Simulation summary

Calculations on Nb₁₄RhPd in Cmmm with DFT-r2SCAN yield a Nb–Rh nearest-neighbor distance of 2.75 Å, a smallest niobium–niobium separation d_min of 2.77 Å and a Nb–Pd nearest-neighbor distance of 2.79 Å.
With DFT-r2SCAN, we obtain for YMgAg in P6̄2m a Mg–Ag nearest-neighbor distance of 2.79 Å and an Y–Ag nearest-neighbor distance of 3.10 Å.
With DFT-r2SCAN, we obtain for BaZr₄(AsO₄)₆ in R3̄ a modulus of hydrostatic compression of 43.3 GPa.
With DFT-r2SCAN, we obtain for Ca₃Y₅Se₈ in R3̄m a mean Bader atomic volume of calcium of 13.5 Å3, a mean Bader atomic volume of yttrium of 16.4 Å3 and a mean Bader atomic volume of selenium of 33.7 Å3.
Calculations on Fr₃Cd₂Cl₇ in I4/mmm with r²SCAN+rVV10 yield a volume per atom of 32 Å3/atom.
Calculations on HfTi₄Bi in C2/m with DFT-r2SCAN yield an elastic constant C44 of 84.8 GPa, an elastic constant C55 of 53.4 GPa, an elastic constant C66 of 80.7 GPa, an elastic constant C15 of -4.7 GPa, an elastic constant C25 of -2.8 GPa and an elastic constant C35 of 7.5 GPa.
Calculations on C₁₄H₁₅NO₄ in C2/c with r²SCAN+rVV10 yield an electron m* (∥ b) of 2.2 mₑ, an electron m* at 2° relative to the c axis of 2.8 mₑ and an effective mass of electrons at an angle of 2° to the normal of the (100) plane of 41 mₑ.
With r²SCAN+rVV10, we obtain for K2Cu2PaTe4 in C2/m an electron m* at 3° relative to the c axis of 0.61 mₑ, an electron m* (∥ b) of 1.1 mₑ and an effective mass of electrons at an angle of 3° to the normal of the (100) plane of 6.2 mₑ.
With DFT-r2SCAN, we obtain for Pt₂AlCrO₈ in Immm a (ρλ)_max (worst transport axis) of 38.6 ×10⁻¹⁶ Ω m² and a spin polarization of the current of 51 %.
Calculations on BaUCl6 in R-3 with r²SCAN+U yield an electron density-of-states effective mass of 17 mₑ, a conduction band effective density of states Nc at 300 K of 1.7e+21 per cm³, a ΔE to next CB (same spin) of 0.00 eV, an absolute energy difference between the majority- and minority-spin conduction band edges of 0.91 eV, a hole effective mass of 30 mₑ and a mdh* of 12 mₑ.
Calculations on Ca₄SnS₅ in I4 with DFT-r2SCAN yield a valence-band separation Ev1 − Ev2 of 2.02 eV.
Calculations on RbAuI₂Br in C2/m with r²SCAN+rVV10 yield a valence-band separation Ev1 − Ev2 of 0.37 eV.